Simulation summary

We ran PBEsol on monoclinic Ag2In2GeO6 in C2/m, monoclinic (remark: doubtful) and found that its direction-averaged optical dielectric constant is 4.511 and its n_avg (long-wavelength limit, mean over directions) is 2.124.
We ran r2SCAN on monoclinic CaPb3Ge2O8 in C2, monoclinic and found that its direction-averaged optical dielectric constant is 4.588 and its n_avg (long-wavelength limit, mean over directions) is 2.142.
We ran PBEsol on monoclinic MgZnSiGeO6 in Cm, monoclinic and found that its direction-averaged optical dielectric constant is 4.088 and its n_avg (long-wavelength limit, mean over directions) is 2.022.
We ran PBEsol on monoclinic CsRbNa2Cd2O4 in C2, monoclinic and found that its direction-averaged optical dielectric constant is 3.970 and its n_avg (long-wavelength limit, mean over directions) is 1.993.
We ran PBEsol on triclinic La5Lu3Si8O28 in P1, triclinic and found that its direction-averaged optical dielectric constant is 3.618 and its n_avg (long-wavelength limit, mean over directions) is 1.902.
We ran PBEsol on Ba4AgAuO4F2 in C2/m and found that its direction-averaged optical dielectric constant is 3.759 and its n_avg (long-wavelength limit, mean over directions) is 1.939.
We ran PBEsol on In3AlGa2P6 in Cm (remark: doubtful) and found that its direction-averaged optical dielectric constant is 10.55 and its n_avg (long-wavelength limit, mean over directions) is 3.248.
We ran PBEsol on tetragonal K6ZnCdH10 in I-42m, tetragonal and found that its direction-averaged optical dielectric constant is 3.159, its n_avg (long-wavelength limit, mean over directions) is 1.777 and its extraordinary minus ordinary refractive index is 0.022.
When monoclinic Y2TaNbO8 in P2, monoclinic is calculated with PBEsol, the direction-averaged optical dielectric constant is 4.857 and the n_avg (long-wavelength limit, mean over directions) is 2.204.
When Li4TeSeO8 in P2221 is calculated with PBEsol, the direction-averaged optical dielectric constant is 3.546 and the n_avg (long-wavelength limit, mean over directions) is 1.883.
We ran PBEsol on La2Si2O7 in C2/m and found that its direction-averaged optical dielectric constant is 3.399 and its n_avg (long-wavelength limit, mean over directions) is 1.844. Experimentally, La2Si2O7 (phase not stated) has a refractive index of 1.752 (at 589 nm, least principal value).
We ran PBEsol on RbAg2AuSe2 in C2/m and found that its direction-averaged optical dielectric constant is 6.172 and its n_avg (long-wavelength limit, mean over directions) is 2.484.